GGA-PBEsol predicts that W 4-atom cluster supported on TiN(111) with a complete F layer occupying the next layer of N sites (most stable cluster geometry obtained, surface reaction not included) (remark: the same calculation in r2SCAN+rVV10 missed its lab check; a larger cell may hold a lower, longer shape; rests on an intact structure that is metastable against reacting with the surface; a lower structure may have been missed; an idealized termination) has an average adatom–adatom binding energy per atom of the cluster, isolated-adatom reference (positive = attractive) of 4.45 eV, an adatom detachment energy (one atom, final state an isolated adatom) of 6.24 eV, an energy per atom relative to the bulk metal of 4.62 eV, a binding energy per atom relative to free atoms (positive = bound) of 4.52 eV and an E_frag (2 + 2 atoms, fragments adsorbed) of 6.85 eV.